DFT results

half-Heusler NbIrGe (F-43m, #216), neutral antisite Ge on the Nb sublattice (Ge_Nb), 24-atom cell
functional: OFR2
remark: doubtful: the moment doesn't fit the electron count, so bands are partly filled on this k-mesh
calculated widest gap near the Fermi level: 0.613 eV
calculated gap between filled and empty levels: 0.000 eV

orthorhombic thallium nickelate (001) (Pnma, #62), 10.4 Å film
functional: PET-OMat-S (machine-learned potential)
surface energy: 0.9 J/m2

MgV2O2F8, neutral F vacancy (Vac_F) (site 2 of 3) in a sheet, 26-atom cell
functional: DFT-r2SCAN
remark: doubtful
ionization energy: 6.7 eV

CuInTe2 (I-42d), Se substituting for Cu, 1 in 8
functional: DFT-r2SCAN
lattice constant a: 6.212 Å
lattice constant c: 12.88 Å
mean distance from the doped site to its 4 nearest neighbours: 3.018 Å
change in volume per atom: 2.405 %

monoclinic NaVF4 (P2_1/c, #14), O substituting for F (O_F) (site 3 of 4), 1 in 32
functional: DFT-r2SCAN
net spin moment of the cell: 15 μB
largest spin moment on one atom: 1.620 μB

cubic CrMn2Co (Fm-3m, #225), Zn substituting for Co (Zn_Co), 1 in 8
functional: BEEF-vdW
remark: doubtful: it includes the strain energy of another functional's geometry
substitution energy: 0.8 eV

HgZn5Te6 (R3), neutral Zn vacancy (site 1 of 3), 24-atom cell
functional: DFT (LDA)
calculated widest gap near the Fermi level: 0.806 eV
calculated gap between filled and empty levels: 0.000 eV

orthorhombic BaSr3Rh2H10 (Pmm2, #25)
functional: DFT-r2SCAN
mean electron effective mass: 1.05 m_e

rutile vanadium dioxide (100), 4.5 Å film
functional: DFT-PBEsol
density of states within about 0.2 eV of the Fermi level: 0.392 states/eV per atom
spin polarisation near the Fermi level: 98.07 %
largest spin moment on one atom: 0.764 μB

Ag3Te (P63/mmc), (10-10) surface, 10.7 Å film
functional: optB86b-vdW
work function: 4.7 eV

monoclinic BaN3Cl (P2_1/m, #11), neutral N vacancy (V_N) (2-fold site), 30-atom cell
functional: HLE16
net spin moment of the cell: 1.007 μB

monoclinic ZrTiMo2C4 (010) (C2/m, #12), 4.6 Å film
functional: DFT-PBEsol
surface energy: 3.2 J/m2

monoclinic Ru2O5 (C2/m, #12), neutral Ru vacancy (V_Ru), 28-atom cell, O-rich
functional: DFT-HSE06
remark: doubtful: it includes the strain energy of another functional's geometry
formation energy: 3.3 eV

SrZn3Ga9 (C2/m)
functional: optPBE-vdW
density of states within about 0.4 eV of the Fermi level: 0.348 states/eV per atom

Ti2V3Cu (R-3m)
functional: DFT (LDA)
density of states within about 0.4 eV of the Fermi level: 1.246 states/eV per atom

tetragonal RhPdAs (100) (P4/nmm, #129), 7.7 Å film
functional: HISS
density of states within about 0.2 eV of the Fermi level: 0.338 states/eV per atom

tetragonal CaYPd6 (P4/mmm, #123), neutral Ca vacancy (V_Ca), 32-atom cell
functional: r2SCAN+SOC
density of states within about 0.4 eV of the Fermi level: 0.719 states/eV per atom

rhombohedral TiSnPtS6 (R3, #146), freestanding sheet, 2 layers
functional: rVV10
remark: doubtful
electron affinity: 5.6 eV

tetragonal FeCoPt (100) (I4mm, #107), 6.7 Å film
functional: HSE12s
density of states within about 0.2 eV of the Fermi level: 0.293 states/eV per atom
spin polarisation near the Fermi level: -22.67 %
largest spin moment on one atom: 3.523 μB

rhombohedral Cr2CoGaO6 (R3, #146), Ni substituting for Co (Ni_Co), 25% Ni
functional: DFT-r2SCAN
remark: doubtful
calculated widest gap near the Fermi level: 0.953 eV

rhombohedral Cr2GaN (11-20) (R3m, #160), 8.5 Å film
functional: DFT-PBEsol
remark: doubtful: differences from other cells or methods may come from unequal k-meshes, smearings or other settings
largest spin moment on one atom: 1.766 μB

orthorhombic Pd3Se (100) (Cmcm, #63), 3.8 Å film
functional: optB88-vdW
calculated band gap: 0.0 eV

monoclinic Sc3ZrO (Cm, #8), neutral Zr vacancy (V_Zr) (12-fold site), 30-atom cell
functional: HSEsol
density of states within about 0.4 eV of the Fermi level: 0.718 states/eV per atom

monoclinic SnZr2STe4Se (Cm, #8)
functional: DFT-r2SCAN
remark: doubtful: it relaxed to a cell whose proportions differ from the given one's by over 8%
formation energy: -0.9 eV/atom